* VWSi4 in Cmmm: PBEsol formation energy per atom -0.5 eV per atom
* Ag2CuTi in P3m1, #156: PET-OMat-S (machine-learned potential) c44 25.52 GPa, ν_VRH 0.389, polycrystalline longitudinal sound velocity 3.960 km s⁻¹, transverse acoustic velocity v_T in polycrystalline form 1.689 km s⁻¹, Debye temperature from elastic constants 224.6 K